{"compound": "SrMg3TiN4", "space_group": "Cm", "system": "at 600 K", "method": "r²SCAN", "single-grain lattice thermal conductivity κl (a axis, 100 nm grain) [W m-1 K-1]": 2.9, "lattice contribution to the thermal conductivity along b within one grain of size 100 nm [W m-1 K-1]": 5.2, "lattice thermal conductivity κL of an individual 100 nm crystallite along the c axis [W m-1 K-1]": 2.6}